monoclinic CaHf2Zr3N6 (C2/m, #12) | DFT (r2SCAN) | second-order elastic constant C46: -11.3 GPa
trigonal KBiHgF6 (P-31c, #163) | DFT (r2SCAN) | K-site Vzz: 0.91 ×10²¹ V/m² | K quadrupolar asymmetry parameter ηQ: 0.00 | K quadrupolar coupling magnitude: 1.32 MHz | position of the highest-frequency peak in the potassium NQR spectrum: 0.660 MHz | Bi-site Vzz: 14.2 ×10²¹ V/m² | Bi quadrupolar asymmetry parameter ηQ: 0.00